| Compound | Symmetry | System | Method | Result |
|---|---|---|---|---|
| WGeSi2O8 | C2/m | +0.5% uniaxial strain along [010] | GGA-PBE | ΔE vs. the undeformed cell 0.267 meV per atom; applied uniaxial stress (σ > 0 for tension) 1.874 GPa |
| CdSbS2Br | C2/m | +3% uniaxial strain along [100] | PET-MAD-S 1.6 (machine-learned potential) | ΔE vs. the undeformed cell 2.667 meV per atom; applied uniaxial stress (σ > 0 for tension) 1.104 GPa |
| lithium niobite (LiNbO2) | - | -0.5% biaxial strain in the (0001) plane | GGA-PBE | ΔE vs. the undeformed cell 0.944 meV per atom; mean in-plane stress σ∥ (positive = tensile) -2.626 GPa |
| TiTaAl4 | Imma | +3% uniaxial strain along [010] | MACE-MPA-0 (machine-learned potential) | ΔE vs. the undeformed cell 5.002 meV per atom; applied uniaxial stress (σ > 0 for tension) 3.409 GPa |
| In5GaN6 | P31m | +1% uniaxial strain along [1-100] | GFN1-xTB (tight binding) | ΔE vs. the undeformed cell 0.461 meV per atom; applied uniaxial stress (σ > 0 for tension) 0.908 GPa |
| InGa2AlO6 | R3 | -2.4% biaxial strain in the (0001) plane | GGA-PBEsol | ΔE vs. the undeformed cell 17.10 meV per atom; mean in-plane stress σ∥ (positive = tensile) -11.21 GPa |
| ThSbTe | P4/nmm | +2% biaxial strain in the (100) plane | GGA-PBEsol | ΔE vs. the undeformed cell 5.828 meV per atom; mean in-plane stress σ∥ (positive = tensile) 1.720 GPa |
| ordered AlP0.5As0.5 | P-4m2 | -1.2% biaxial strain in the (001) plane | optB86b-vdW | ΔE vs. the undeformed cell 2.477 meV per atom; mean in-plane stress σ∥ (positive = tensile) -1.477 GPa |
| LaNdBi2 | R-3m | -1.5% biaxial strain in the (0001) plane | PET-OMat-S (machine-learned potential) | ΔE vs. the undeformed cell 2.990 meV per atom; mean in-plane stress σ∥ (positive = tensile) -0.897 GPa |
| ordered Sn0.25Ge0.125Si0.625 | Pm | +4.5% biaxial strain in the (100) plane | LDA | ΔE vs. the undeformed cell 41.78 meV per atom; mean in-plane stress σ∥ (positive = tensile) 6.041 GPa |
| Ni2PdIn3 | Cmmm | +3% biaxial strain in the (001) plane | CHGNet 0.3.0 (machine-learned potential) | ΔE vs. the undeformed cell 13.38 meV per atom; mean in-plane stress σ∥ (positive = tensile) 3.503 GPa |
| TiNbC2 | P4/mmm | +3% biaxial strain in the (001) plane | SevenNet-l3i5 (machine-learned potential) | ΔE vs. the undeformed cell 39.19 meV per atom; mean in-plane stress σ∥ (positive = tensile) 18.08 GPa |